Crystal, Symmetry, System, Functional, Remark, Result
amorphous In-Zn-O with In:Zn = 5:1, -, "O atom (bonded to 2 In and 2 Zn; 3.88 Å from the defect) at interstitial H (charge -1; as a hydroxyl; nearest metals Zn at 2.5 Å, In at 2.6 Å, In at 2.6 Å, In at 2.7 Å and In at 3.1 Å)", DFT-r2SCAN, "not checked against measurements; a learned potential made the glass; it may ionize in a larger cell; metals trap two of the electrons, and in HSE06 such forms are almost never as stable as charge +1; includes a lasting rearrangement of the glass; without the cell's charged background, about 0.2 eV higher per unit of positive charge; with the core hole its sign may differ", "O 1s binding energy shift without final-state effects, relative to the O average in the defect-free film -0.30 eV; O 1s BE shift (initial state only, same atom, defective minus pristine) -0.09 eV"
c(4×4)α reconstruction of clean GaAs(001), -, "reaction AsH2C(CH3)3(g) → AsHC(CH3)3* + H* (dissociative adsorption; AsHC(CH3)3 goes to the Ga atom and H to the As atom) at the two atoms of one dimer (bare Ga and bare As), site: central dimer of a block, cell area: 1.28 nm²", transition-state theory on rev-vdW-DF2//r2SCAN+rVV10, r2SCAN+rVV10 missed its lab check on barriers, common logarithm of the rate constant in s⁻¹ for the adsorbed reactant to cross the barrier at 400 °C 4.4; common logarithm of the rate constant in s⁻¹ for the adsorbed reactant to cross the barrier at 550 °C 6.0; common logarithm of the rate constant in s⁻¹ for the adsorbed reactant to cross the barrier at 700 °C 7.1
InGaZnO4, P2/m, "F on O's site next to Li on Zn's site, with its cations ordered, on the O site with 3 In + 1 Zn neighbours at a mean 2.12 Å, net spin 1 μB at charge +1 and 0 μB at charge 0, in a metastable form at charge +1", HISS, -, generalised configuration coordinate offset ΔQ between the +1 and 0 charge states 2.97 amu^½ Å; largest single-atom relaxation between charge states +1 and 0 0.16 Å
α-cristobalite SiO2 cut along the (101) plane and hydroxylated to 4.9 Q³ Si–OH groups per nm², -, "etch step (*CH2)2(*O)SiF + HF(g) + NH3(g) → (*CH2)2SiF2 + *OH + NH3(g) (HF breaking the Si-O back bond, with NH3 as the proton's relay; CH2 in place of two of the site's O neighbours), 1.63 nm² slab model", HSE06-D3(BJ)//r2SCAN+rVV10, not checked against measurements, pre-reaction coadsorption energy of the two molecules (negative values indicate binding) -1.49 eV; reaction energy from separated reactants to separated products 0.04 eV; ΔE on going from isolated reactants to isolated products at the preferred site among those tested -0.04 eV; E(adsorbed products) − E(separated reactants) -0.44 eV
amorphous Ga-Zn oxide (Ga:Zn = 1:5), -, "Zn atom (bonded to 4 O; 2.46 Å from the defect) at interstitial H (charge +1; as a hydroxyl; nearest metals Zn at 2.5 Å, Ga at 2.5 Å, Zn at 2.5 Å, Zn at 2.6 Å and Zn at 2.7 Å)", DFT-r2SCAN, such values missed their lab check; a learned potential made the glass, C_Q (e²qQ/h) of ⁶⁷Zn 24.7 MHz; quadrupolar asymmetry 0.77
Ru(10-10) with 9.8 F/nm² on the terrace, -, "etch step *RuO2 + *F → RuO2F(g) (the Ru is an adatom, and takes F from the terrace), A = 0.92 nm² per surface cell", r2SCAN+rVV10, r2SCAN+rVV10's magnetism here may be an artefact, "ruthenium-fluorine distance in the transition-state geometry, for the bond that forms 2.38 Å; ruthenium-fluorine distance in the transition-state geometry, for the bond that breaks 2.06 Å; lower-bound estimate of the imaginary harmonic frequency at the transition state 94 cm-1"
"one CH4 molecule on free-standing graphene with a 16-atom hole (four rings, fused as in pyrene) whose 10 rim atoms are replaced by O", -, -, r2SCAN+rVV10, r2SCAN+rVV10 missed its lab check on the few such cases measured, "E_ads (physisorption, negative = bound) -0.126 eV"
Ta vacancy diffusing along the (10-11) twin boundary of WC-prototype TaN, -, -, RPBE, not checked against measurements, "[1-210] migration barrier 2.00 eV; [10-1-2] migration barrier 3.73 eV; lowest activation energy for migration along the boundary minus that in the bulk 0.29 eV; migration barrier in the easiest direction minus the bulk's, plus the segregation energy -0.77 eV"
amorphous In-Ga-O with In:Ga = 2:1, -, "O atom (bonded to 2 In and 1 Ga; to 3 In and 1 Ga without the defect; 2.10 Å from the defect) at an O vacancy (charge +2; the missing O was bonded to 3 In and 1 Ga; nearest metals Ga at 1.8 Å, In at 2.1 Å, In at 2.1 Å, In at 2.6 Å and Ga at 3.8 Å)", HSE06 on r2SCAN geometries, such values missed their lab check; a learned potential made the glass; includes a lasting rearrangement of the glass, C_Q(¹⁷O) 5.73 MHz
Ru atom inserted into amorphous GeSe, -, mean over the most stable site of each cell, DFT-r2SCAN, not checked against measurements; a learned potential made the glass; charge or spin leaves the guest in some cells; an electronic state is unsure, acceptor ionization energy (0/-) 0.68 eV
O at the Σ11 (113)[1-10] symmetric tilt grain boundary in fcc Ag, -, one solute atom per 0.70 nm², RPBE, the same calculation in r2SCAN missed its lab check, "E_seg at the most stable segregation site, relative to an interstitial site in bulk Ag (negative if bound) -0.40 eV"
zinc-blende ZnTe, -, "Zn vacancy adjacent to P on the Te site, lowest-energy structure taken separately for each charge", DFT-HSE06, the pair may not be bound; not checked against measurements, isotropic elastic dipole in charge state -2 with the Fermi level at the VBM (positive for lattice expansion) -7.4 eV
polar orthorhombic (Pca21) ZrO2 with Ga on 3.12% of the cation sites and V on 3.12% of the cation sites, -, "σ = 0, one Zr30GaVO64 SQS supercell, coherent polarization reversal with polar/spacer layer exchange", DFT-r2SCAN, the same calculation in r2SCAN+rVV10 missed its lab check; real films switch at far lower fields, "intrinsic coercive field for forward switching, from the steepest slope of the energy path 5.7 MV/cm; intrinsic coercive field for backward switching, from the steepest slope of the energy path 5.9 MV/cm"
"fluorinated anatase TiO2(101) with 5.2 terminal and 5.2 bridge-bonded F/nm², after 2:1 F-for-O substitution at 5.2 O/nm²", -, "reaction O(surface) + 2 HF(g) → 2 F(surface) + H2O(g), A = 1.16 nm² per surface cell", r2SCAN+rVV10, "not checked against measurements; a rebuilt layer, which a real surface needn't reach", "coverage-averaged reaction energy, 0 → this coverage -0.89 eV; average reaction energy from 3.4 per nm² to this coverage -1.03 eV"
"rearranged form of fluorinated α-Al2O3(1-102), with terminal F and bridging F, after adsorbing 6.6 HF per nm²", -, "removal of one surface atom as AlF3(g), A = 1.22 nm² per surface cell", HSE06//r2SCAN+rVV10, "not checked against measurements; a rebuilt layer, which a real surface needn't reach; an upper bound", "removal energy at the easiest site found, with any ligands taken from the surface 2.53 eV"
GaN, P63mc, "beryllium on the gallium sublattice at a threading edge dislocation with b = 1/3⟨11-20⟩, Burgers vector 1/3⟨11-20⟩, line along [0001], glide plane (1-100), core structure: 5/7 ring, one defect per 10.4 Å of line", dielectric-dependent r2SCAN hybrid on r2SCAN geometries, the same calculation in r2SCAN missed its lab check in Si, "binding energy to the dislocation, positive if they attract, Fermi level 51% of the way up the gap, charge +1 at the core and -1 in the bulk 1.97 eV"
(dimethylamino)silane on clean Re(0001), -, associative (non-dissociative) adsorption at 0.95 nm⁻², r2SCAN+rVV10, this method missed its lab check, adsorption energy (negative if bound) -3.65 eV
Co, P63/mmc, "non-close-packed step running along [1-100] on the (0001) surface, no reconstruction, monolayer-high", DFT-PBEsol, not checked against measurements; fitted to a few narrow terraces, step interaction parameter A (E_int/L = A/w² for step length L and terrace width w) 55 meV Å
Eu-doped monoclinic Hf0.5Zr0.5O2 (P21/c) with Eu on 12.5% of cation sites and charge-compensating vacancies on 3.12% of O sites, -, "zero external stress, random alloy modelled by one Hf14Zr14Eu4O62 SQS", DFT-r2SCAN, -, "orientationally averaged static dielectric constant, clamped cell 19.0; smallest principal value of ε_r^S (static) 16.3; intermediate principal static dielectric constant at constant strain 19.5; highest principal component of the static clamped-strain permittivity 21.1"
c-BN, -, "B vacancy, spin-polarized, total moment 3 μB at charge state 0 and 2 μB at charge state -1", HSE06 + one-dimensional multiphonon theory, "the carrier changes its orbital on the way; other routes probably dominate; such values missed their lab check badly, and real capture can be far faster", "direct MPE hole capture cross section at room temperature (initial charge -1) 2.6e-20 cm²; direct MPE hole capture cross section at 150 K (initial charge -1) 4.8e-20 cm²; direct MPE hole capture cross section at 450 K (initial charge -1) 2.2e-20 cm²; hole trapping coefficient at room temperature via direct multiphonon emission, trap charge state -1 prior to capture 3e-13 cm³/s; E_a(σ_p) near 300 K, q = -1 before capture -0.02 eV"
bare Ti(0001), -, "ordered monolayer of the carboxylic acid C11H5F17O2 (R-COOH → RCOO* + ½ H2, R = 1H,1H,2H,2H-perfluorodecyl), 2.69 molecules per nm², 1 per cell", BEEF-vdW on rev-vdW-DF2 geometries, "this kind of calculation missed its lab check; r2SCAN+rVV10's magnetism here may be an artefact; such changes were mostly too negative; a carboxylate has bent over, and binds through its carbon too; without spin, though the layer may be magnetic", ΔΦ -0.76 eV
amorphous indium gallium zinc oxide with an atomic ratio of In:Ga:Zn = 1:1:2, -, "H atom (of a hydroxyl; nearest O at 1.016 and 1.56 Å; its O has Zn at 2.08 Å (which has 5 O), In at 2.10 Å (5 O), Zn at 2.22 Å (4 O)) at interstitial H (charge -1; as a hydroxyl; nearest metals Zn at 2.2 Å, In at 2.4 Å, Zn at 2.4 Å, Zn at 2.7 Å and Zn at 3.0 Å)", DFT-r2SCAN, "such values missed their lab check, which had only other elements; a learned potential made the glass; it may ionize in a larger cell; metals trap two of the electrons, and in HSE06 such forms are almost never as stable as charge +1", nuclear quadrupole coupling constant C_Q of ²H 0.160 MHz; quadrupolar asymmetry 0.19
wurtzite AlN, -, "Al vacancy adjacent to Ge on the Al site, charge +1, spin 3/2, about Cs symmetry, nucleus: N with 3 Al at 1.88 Å, 3.48 Å from the atom with the most spin", DFT-HSE06, -, integrated p spin density inside the atomic PAW sphere 0.509 electrons
the reaction Cu(hfac)(vtms)* → Cu(hfac)* + vtms* on Al-terminated θ-CuAl2(001) precovered with 13.7 H per nm², -, "1.83 nm² cell, hfac: hexafluoroacetylacetonate, vtms: vinyltrimethylsilane, SiC5H12", RPBE//rev-vdW-DF2, "the barrier may be far too high, as the path may not begin at the reactant's lowest pose; the saddle has no imaginary mode on a rigid slab; the surface itself rearranges; the layer rearranges into a higher form than its reference, and a lower one may exist; may include a further rebuilding of the surface; it binds differently on the clean surface; the clean surface's value is doubtful; further bonds break past the saddle", "change in transition-state energy from the clean surface, with both energies relative to the gas 2.10 eV"
amorphous indium gallium zinc oxide with an atomic ratio of In:Ga:Zn = 3:1:1, -, "O atom (bonded to 3 In and 1 Zn at 2.07 to 2.32 Å), defect-free, melt-quenched sample 7", DFT-r2SCAN, such values missed their lab check; a learned potential made the glass, C_Q(¹⁷O) 2.40 MHz; quadrupolar asymmetry 0.43
GeH4(ads) on bare monoclinic-phase HfO2(001), -, associative (non-dissociative) adsorption at 0.95 nm⁻², rev-vdW-DF2//r2SCAN+rVV10, "not checked against measurements; the surface is metastable, as it has a lower form; at best metastable, as a reacted form is lower in r2SCAN+rVV10", adsorption energy (negative if bound) -0.43 eV
O interstitial near the amorphous HfO2/amorphous In2O3 interface, -, "z = 6.8 Å into a-In2O3 (z = 0 at interface 1), bonding neighbors: q = +2, 1 In + 2 O, and q = -2, 4 In", DFT-HSE06, one site in one model; a metastable level; the glass itself may hold the carrier; the defect moves or rebonds away from this site; this method missed its lab check, defect level (+1/0) above E_V of a-In2O3 1.14 eV; (+1/0) charge transition level below the CBM of amorphous In2O3 0.90 eV; defect level (+1/0) above E_V of a-HfO2 1.37 eV; (+1/0) charge transition level below the CBM of amorphous HfO2 4.18 eV
AlI3 adsorbed on η2-CuAl(001) terminated by Al and Cu (axes b < c < a), -, -, r2SCAN+rVV10//rev-vdW-DF2, the same calculation in rev-vdW-DF2 missed its lab check, "adsorption energy E_ads (negative = bound) -2.61 eV; formation energy relative to Al(s), HI(g) and H2(g) -5.45 eV"
Ta2N, P-31m, Mo in an interstitial position, DFT-r2SCAN, -, Bader charge on Mo -0.88 e; local magnetic moment on Mo 0 Bohr magnetons; Ω_rel 20.8 Å3; minimum Mo-Ta distance 2.24 Å
IrAl, Pm-3m, "Br in an interstitial position, p(Br2) = 1 bar, compound formation neglected", DFT-r2SCAN, "not checked against measurements; the real crystal is probably full of vacancies, unlike this ideal one; the small cell strains the interstitial, raising its energy", log₁₀ solubility of Br (Br/host atomic ratio) at 100 °C -154.8; log₁₀ solubility of Br (Br/host atomic ratio) at 400 °C -87.7; log₁₀ solubility of Br (Br/host atomic ratio) at 800 °C -56.5
ordered Hf0.5Zr0.5O2, Pc, "La on the Zr site adjacent to Ga on the Hf site, polar orthorhombic polymorph, (001) planes occupied alternately by hafnium and zirconium, defect with net charge -1, electron spin 1/2 and symmetry close to C1", DD-PBE0 on HSE06 geometries, this charge is never the stable one, spin population summed over all Ga atoms -0.01 electrons; spin population summed over all Hf atoms 0.00 electrons; spin population summed over all La atoms 0.02 electrons; spin population summed over all O atoms 1.02 electrons; spin population summed over all Zr atoms -0.02 electrons
Si₂Ge≡Si• centre near the interface of SiO2 on Si0.5Ge0.5(001) pseudomorphically strained to Si, -, "0.8 Å into the Si0.5Ge0.5 from interface 2, total charge +1, reaction: Si-H + H on an anion → bare Si + H2", HISS, one path at one site in one model; the H2 is bound to the site; the reactants have a lower arrangement; the same calculation in HSE06 missed its lab check, E_IS relative to isolated DB⁰ + H2(g) + h⁺ at the Si0.5Ge0.5 VBM 0.42 eV